Formula	Symmetry	Case	Theory	Remark	Specific surface energy [J/m^2]
Mg₂C₃	C2/m	(0 1 0) face, 9.3-Å-thick slab	hybrid DFT (HSE06)	-	0.73
La₄In₃	R3̄	(101̄0) face, 8.4-Å-thick slab	hybrid DFT (HSE06)	doubtful: it includes the strain energy of another functional's geometry	0.79
K₂Pd₃Te₄	Fmmm	(1 1 0) face, 11.4-Å-thick slab	PBEsol+SOC	-	0.59
Ti₃Se	Cmcm	(0 1 0) face, 9.4-Å-thick slab	r²SCAN+D3(BJ)-ATM	-	2.39
RbKZn2P2	P-3m1	(11-20) surface, 10.1 Å film	DFT-PBEsol	-	0.54
CoGaGe	P4/nmm	(1 0 0) face, 3.9-Å-thick slab	DFT-PBEsol	-	1.49
VBiO3	Pnma	(100) surface, 5.6 Å film	DFT (r2SCAN)	-	0.80
SrAgBi	R-3m	(11-20) surface, 7.5 Å film	hybrid DFT (HSE06)	doubtful: it includes the strain energy of another functional's geometry	0.58